Computed values

Calculations on Ir2InPb in P4/mmm with vdW-DF-cx yield a density of states N(E) averaged over approximately EF ± 0.2 eV of 0.416 states/eV per atom, a Fermi-surface average of vF of 6.239 10⁵ m/s, a polycrystalline shear modulus in the Voigt-Reuss-Hill approximation of 47.30 GPa, a modulus of elasticity (Hill average) of 129.9 GPa, a C11 of 243.3 GPa and a C12 of 107.2 GPa.

With r2SCAN+SOC, we obtain for MoAu in P21/m (remark: doubtful) a density of states N(E) averaged over approximately EF ± 0.2 eV of 0.523 states/eV per atom.

Calculations on PdRuSi2Zr in I-4m2, No. 119 with HISS yield a density of states N(E) averaged over approximately EF ± 0.2 eV of 0.303 states/eV per atom.

Calculations on InLaSi2 in P-3m1, No. 164 with r2SCAN+SOC yield a density of states N(E) averaged over approximately EF ± 0.2 eV of 0.265 states/eV per atom.

Calculations on CInMo2 in P-6m2, No. 187 with BLYP yield a density of states N(E) averaged over approximately EF ± 0.2 eV of 0.595 states/eV per atom and a Fermi-surface average of vF of 3.523 10⁵ m/s.

Calculations on HfPdNiCu in Pmmm with r2SCAN meta-GGA yield a density of states N(E) averaged over approximately EF ± 0.2 eV of 0.726 states/eV per atom and a Fermi-surface average of vF of 3.023 10⁵ m/s.

Calculations on Al2CaSr in Amm2, No. 38 with DFT (PBEsol) yield a density of states N(E) averaged over approximately EF ± 0.2 eV of 0.558 states/eV per atom, a Fermi-surface average of vF of 4.908 10⁵ m/s, a polycrystalline shear modulus in the Voigt-Reuss-Hill approximation of 21.45 GPa, a modulus of elasticity (Hill average) of 52.41 GPa, a Drude ħω_p (rms average over x, y and z) of 3.942 eV and an orientation-averaged ρλ product of 19.09 10⁻¹⁶ Ω m².

With HISS, we obtain for Ru2CoAl3 in Cmmm a density of states N(E) averaged over approximately EF ± 0.2 eV of 0.255 states/eV per atom, a polycrystalline shear modulus in the Voigt-Reuss-Hill approximation of 144.4 GPa, a modulus of elasticity (Hill average) of 356.6 GPa, an isotropic Poisson ratio (VRH) of 0.235, an aggregate compressional wave velocity VP of 7.391 km/s and a transverse elastic wave velocity in the polycrystal of 4.352 km/s.

With HSE06 hybrid DFT, we obtain for Ge2Mn3Sn in P6/mmm, No. 191 a density of states N(E) averaged over approximately EF ± 0.2 eV of 0.412 states/eV per atom, an electron spin polarization in an energy window around EF of -12.57 % and a largest local magnetic moment (spin contribution) of 3.303 μB.

With DFT-LDA, we obtain for MoSi6Zr in P4/mmm, No. 123 (at the lattice parameters of ZrMoAl6) a density of states N(E) averaged over approximately EF ± 0.2 eV of 0.733 states/eV per atom and a largest local magnetic moment (spin contribution) of 0.000 μB.

Calculations on La3MgY2 in P4/mmm, No. 123 with mBEEF yield a density of states N(E) averaged over approximately EF ± 0.2 eV of 1.424 states/eV per atom.

With TM, we obtain for NbWSiP in Imm2 a density of states N(E) averaged over approximately EF ± 0.2 eV of 0.167 states/eV per atom and a Fermi-surface average of vF of 3.722 10⁵ m/s.

Calculations on InPd6Ta in P4/mmm, No. 123 with DFT-LDA yield a density of states N(E) averaged over approximately EF ± 0.2 eV of 0.129 states/eV per atom.

With MS1, we obtain for SSc4 in R-3m, No. 166 (pressurized to 2 GPa) a density of states N(E) averaged over approximately EF ± 0.2 eV of 1.214 states/eV per atom.

Calculations on Mn2FeAl3 in P4/mmm (+4.5% shear strain between [001] and [110]) with v2-sregTM yield a density of states N(E) averaged over approximately EF ± 0.2 eV of 0.578 states/eV per atom, an electron spin polarization in an energy window around EF of -53.15 % and a largest local magnetic moment (spin contribution) of 2.081 μB.

Calculations on Be2Zn in Fd-3m with DFT (PBEsol) yield a density of states N(E) averaged over approximately EF ± 0.2 eV of 0.127 states/eV per atom, a polycrystalline shear modulus in the Voigt-Reuss-Hill approximation of 83.03 GPa, a modulus of elasticity (Hill average) of 201.8 GPa, a C11 of 220.0 GPa, a C12 of 67.11 GPa and a C44 of 87.75 GPa.